Computed values

[r2SCAN meta-GGA] amorphous In-Ga-Zn-O (In:Ga:Zn = 2:1:3), O atom (bonded to 2 In and 1 Zn; to 3 In and 1 Zn without the defect; 1.62 Å from the defect) at interstitial H (charge -1; as a hydroxyl; nearest metals Zn at 2.6 Å, Zn at 2.6 Å, In at 2.6 Å, In at 2.8 Å and In at 2.8 Å) (remark: not checked against measurements; a learned potential made the glass; it may ionize in a larger cell; metals trap two of the electrons, and in HSE06 such forms are almost never as stable as charge +1; includes a lasting rearrangement of the glass; without the cell's charged background, about 0.2 eV higher per unit of positive charge; with the core hole its sign may differ): initial-state ΔBE(O 1s) vs. the O mean in the defect-free film = -0.17 eV, O 1s binding energy shift in the initial-state approximation, relative to the same atom without the defect = 0.14 eV
[r2SCAN molecular dynamics] clean amorphous InGaZnO4 after replacing O with 2 F at 7.7 nm⁻², recoil ejection of ZnF from the surface, kick along the outward normal to the group ZnF as a whole with ligands that it shared with its neighbours, which has 1 Zn-O, 3 Zn-F and 1 F-Ga bonds to the surface and whose Zn lies 1.01 Å below the highest atom, 1.16 nm² cell at 0 K, one trajectory after a recoil of 7.113 eV, the departing fragment being the kicked atoms with any ligands that hung on them, less any that have broken away (remark: may be off, as the trajectory didn't conserve energy well; a learned potential made the glass): surface-normal kinetic energy of the escaping fragment at 147.83 fs = 0.76 eV, surface-normal kinetic energy of the escaping fragment at 188.89 fs = 0.65 eV, surface-normal kinetic energy of the escaping fragment at 227.89 fs = 0.86 eV
[ωB97X-D3(BJ)] the transition state of the gas-phase protolysis ScCp2Cl + N2H4 → Sc(NH2NH)CpCl + CpH, singlet path: imaginary frequency ν‡ (absolute value) = 1143 cm⁻¹, Hirshfeld partial charge summed over the first reactant's atoms = -0.13 e
[PBE0-D3(BJ)/SMD//B3LYP-D4] Ge-Ge bond cleavage in Ge(OH)F2-GeH3 (a cluster model of germanium) by HF2⁻ in aqueous solution, 3 extra explicit H2O, [etchant] = 1 M, associative pathway (remark: this method missed its lab check): ΔG(separated reactants → reactant complex) at 25 °C = 21.1 kJ mol⁻¹, free-energy difference at 25 °C (first intermediate, an adduct, minus separated reactants) = 8.0 kJ mol⁻¹, ΔG(TS2) vs. separated reactants (Ge–F formation, 3 H transfers, 25 °C) = 51.5 kJ mol⁻¹, free energy of intermediate 2 (an adduct) with respect to the isolated reactants at 25 °C = 19.6 kJ mol⁻¹, Gibbs energy of the third transition state relative to the separated reactants (Ge-Ge breaks and H transfer, 25 °C) = 140.1 kJ/mol, free-energy change for forming the third intermediate (cleaved bond, new group at the reaction centre) from the separated reactants at 25 °C = 118.0 kJ mol⁻¹
[HSE06 on r2SCAN geometries] In2O3 in the amorphous state, O atom (bonded to 4 In at 2.10 to 2.54 Å), sample 5, generated by quenching, no defect introduced (remark: such values missed their lab check; a learned potential made the glass): ¹⁷O C_Q = 3.53 MHz
[ωB97M-V/SMD//B3LYP-D4] the fourth transition state in the aqueous cleavage of the Si-C bond of Si(OH)F2-CH3 (a cluster model of a low-k organosilicate) by F⁻ with NH4⁺, 3 further explicit waters, etchant at 1 mol/L, its parts already together, associative path; at this point: Si-C breaks and H transfer: WBI of the Si–C bond to the leaving group = 0.37, q_IAO(central Si) = 1.93 e, IAO charge on the leaving C = -0.90 e
[PBE0-D3(BJ)/SMD//B3LYP-D4] Zn–O cleavage by H3PO4(aq) in Zn(OH)(H2O)2–OIn(OH)2(H2O) (In, Ga, Zn or Sn oxide model cluster, e.g. for IGZO or ITO), 3 added explicit waters, c(etchant) = 1 mol/L, via initial addition of the new group to the metal (remark: this method missed its lab check; the change with temperature is unreliable; a lower path may exist; the metal has fewer neighbors than in many solids, so may react far more easily than its film; the metal may hold too few waters; ωB97M-V's barriers on metals are below measured ones; forms with a further bridge, which can be much lower, were left out): common logarithm of the transition-state theory (TST) rate per bond per second in 1 molar etchant at 80 °C = 7.8, common logarithm of the transition-state theory (TST) rate per bond per second in 1 molar etchant at 160 °C = 8.9
[r2SCAN ΔSCF] amorphous In-Ga-Zn oxide (In:Ga:Zn = 1:3:6), O atom (of a hydroxyl; neighbours Ga at 1.89 Å (which has 4 O), Zn at 2.14 Å (5 O), In at 2.27 Å (5 O); H at 1.005 and 2.28 Å; 1.0 Å from the defect) at two interstitial H from a split H2 (charge 0; as one H on metal and a hydroxyl; the metals nearest to either H are Zn at 1.7 Å, Zn at 1.8 Å, Ga at 2.3 Å, Zn at 2.5 Å and In at 2.7 Å) (remark: a learned potential made the glass): O 1s chemical shift in binding energy, referenced to the average of all O sites in the defect-free film = 1.79 eV
[rev-vdW-DF2] NbBr5(a) → NbBr4(a) + Br(a) on Si-terminated NbSi2(10-12) predosed to a coverage of 7.8 Cl atoms/nm², 1.53 nm² surface supercell (remark: this method missed its lab check on clean surfaces' barriers; the surface itself rearranges; an adsorbed state may be short-lived; the layer has a lower arrangement that the search missed; the layer rearranges into a higher form than its reference, and a lower one may exist): intrinsic activation energy of the surface step, from the adsorbed reactant = 0.60 eV
[PBEsol ΔSCF on HSE06 geometries] Al2O3/Si(001), O atom (bonded to 1 H at 0.98 Å and 2 Al at 1.86 to 1.93 Å; bonded to the added H; 2.3 Å into the amorphous Al2O3 from the interface) at an O vacancy with added 2 H (charge +2; 1.0 Å into the amorphous Al2O3 from the interface) in a stack (remark: atoms' shifts narrowly missed their lab check; one small model of the interface; includes a wider rearrangement of the stack; the passivant doesn't stay bonded at the defect): O 1s BE shift (reference: mean peak position inside the amorphous Al2O3, defect absent) = 1.84 eV, initial-state O 1s CLS vs. the mean line of the defect-free a-Al2O3 interior = 1.75 eV, core-hole screening part of the oxygen 1s XPS peak shift from the mean position inside the defect-free amorphous Al2O3 layer = 0.09 eV
[ωB97M-V/C-PCM//B3LYP-D4] the aqueous oxidation of the Ge-H bond of Ge(SiH3)3-H (a cluster model of SiGe) by H2O2 with HCl, 3 further explicit waters, etchant at 1 mol/L, its parts already together, one-step oxidation (remark: this method missed its lab check; ωB97M-V's barriers for Ge and SiGe are far above those from measured etch rates): Gibbs energy of activation at 25 °C taken as the largest increase from the reactants or any preceding minimum = 125.7 kJ mol⁻¹, per-bond log10 TST rate (rate in s⁻¹) for 1 M preassociated etchant at T = 25 °C = -9.2
[r2SCAN meta-GGA] A-type La2O3, nearest-neighbor Ge_La–H_i pair, charge +2, C1 symmetry, local vibrational mode: the 3rd highest of 3 found about its light atoms, a bend or wag of H across its bond to O: ¹⁶O → ¹⁸O isotope shift of the harmonic frequency for a nearby O atom = -5.5 cm⁻¹